1. K2YHf2O2N3 (R-3m): r2SCAN meta-GGA total magnetic moment per atom 0.00 μB/atom